DFT results

The (111) surface of C15 ZrZn2 [Fd-3m] (3 Zn termination above Zr and, on the other side, Zr termination above Zn) was studied in r2SCAN, where its γ_avg equals 1.69 J m-2 and its directionally averaged mean tensile surface stress f equals 1.5 N/m. The (010) surface of Mg3ZnO4 [Cmmm] (MgZnO2 termination above Mg2O2 and, on the other side, Mg2O2 termination above MgZnO2) was studied in r2SCAN, where its γ_avg equals 1.02 J m-2, its filled surface-state position with respect to the VB maximum equals 0.25 eV, its bulk CBM minus lowest unoccupied surface-state energy equals 0.67 eV and its directionally averaged mean tensile surface stress f equals 3.7 N/m. The (10-11) surface of MoRu7 [P-6m2] (MoRu termination above 2 Ru and, on the other side, 2 Ru termination above 2 Ru and 2 Ru) was studied in r2SCAN, where its γ_avg equals 3.29 J m-2 and its directionally averaged mean tensile surface stress f equals 3.0 N/m. The (11-3) surface of Bi6MgNb3O18 [P1] (a half-occupied layer of O termination above O) was studied in r2SCAN, where its γ_avg equals 0.71 J m-2 and its directionally averaged mean tensile surface stress f equals 0.3 N/m. Within r2SCAN, the (20-1) surface of Sc2Si9B36C [Cm] (a half-occupied layer of Sc termination above Si3B3C and, on the other side, a half-occupied layer of Sc termination above Si) is found to have a γ_avg of 2.25 J m-2 and a directionally averaged mean tensile surface stress f of -0.3 N/m. The (111) surface of Lu3SnC [Pm-3m] (C termination above Lu3Sn and, on the other side, Lu3Sn termination above C) was studied in r2SCAN, where its γ_avg equals 1.75 J m-2 and its directionally averaged mean tensile surface stress f equals 0.7 N/m. Within r2SCAN, the (110) surface of monoclinic Ga2Se3 (Se termination above Ga and, on the other side, Se termination above Se and Ga) is found to have a γ_avg of 0.65 J m-2 and a directionally averaged mean tensile surface stress f of -0.1 N/m. The (001) surface of BaPtZnSn2 [P4/nmm] (Pt termination above 2 Sn and, on the other side, Ba termination above Sn) was studied in r2SCAN, where its γ_avg equals 1.00 J m-2 and its directionally averaged mean tensile surface stress f equals 0.1 N/m.